amorphous form of InGaZnO4, O atom (bonded to 1 In, 1 Ga and 2 Zn; 3.47 Å from the defect) at an O vacancy (charge 0; the missing O was bonded to 2 In, 1 Ga and 1 Zn; nearest metals In at 2.1 Å, Zn at 2.2 Å, In at 2.3 Å, Ga at 2.4 Å and Zn at 3.3 Å) / DFT (r2SCAN) (remark: such values missed their lab check; a learned potential made the glass) / ¹⁷O quadrupolar coupling constant C_Q: -2.41 MHz / asymmetry parameter η of the electric field gradient tensor: 0.36
amorphous In-Ga-Zn oxide (In:Ga:Zn = 1:3:2), O atom (bonded to 2 Ga and 1 Zn; 3.01 Å from the defect) at an O vacancy holding two H (charge +2; as one H on metal and a hydroxyl; the missing O was bonded to 2 In, 1 Ga and 1 Zn; nearest metals Ga at 1.7 Å, In at 2.2 Å, Zn at 2.6 Å, In at 2.7 Å and Ga at 3.7 Å) / DFT (r2SCAN) (remark: such values missed their lab check; a learned potential made the glass; the sign means little, as η is near 1) / ¹⁷O quadrupolar coupling constant C_Q: 4.91 MHz / asymmetry parameter η of the electric field gradient tensor: 0.96
amorphous In-Ga oxide (In:Ga = 2:1), O atom (bonded to 3 In at 2.06 to 2.23 Å), defect-free, quenched sample 1 / LAK on r2SCAN geometries (remark: such values missed their lab check; a learned potential made the glass) / ¹⁷O quadrupolar coupling constant C_Q: -2.75 MHz